DFT results

At the DFT (PBEsol) level, VRhNi2 (P4/mmm) shows a bulk modulus B_0 of 255 GPa.

According to r2SCAN+rVV10, lanthanum replacing barium in double perovskite Ba2ZnReO6 (1 out of 8) has a cell spin magnetic moment of 5 μ_B and a largest atomic spin magnetic moment of 0.682 μ_B.

At the v2-sregTM level, the (100) facet of AuSn4Sb2 (C2/m) (11.9 Å thick film) (remark: doubtful) shows an electronic DOS in a window of about ±0.2 eV centered on the Fermi energy of 0.430 states/eV per atom.

At the r2SCAN meta-GGA level, a (100)-oriented slab of TiMo2Al2 (film thickness ~10 Å, plane indexed on the ordered lattice, Co replacing the outermost Al atoms) shows an electronic DOS in a window of about ±0.2 eV centered on the Fermi energy of 0.796 states/eV per atom, a spin polarization ratio near the Fermi energy of -8.68 % and a largest atomic spin magnetic moment of 1.834 μ_B.

At the GAM level, HfCo4Ge6 (I-42m) (remark: doubtful: it includes the strain energy of another functional's geometry) shows a ΔE_f of -0.11 eV per atom.

At the vdW-DF-cx level, strontium replacing lanthanum (14-fold site) in LaRhSn2 (C2/m) (1 out of 8) (remark: doubtful: it includes the strain energy of another functional's geometry) shows a ΔE_sub of 0.38 eV.

At the r2SCAN meta-GGA level, ordered AgSn0.5Si1.5As3 (P1) shows an average volume per atom of 23.5 Å3/atom.

According to r2SCAN meta-GGA, the (11-20) facet of Nb4AlC2As (P-6m2) (8.0 Å thick film) has a WF of 3.78 eV.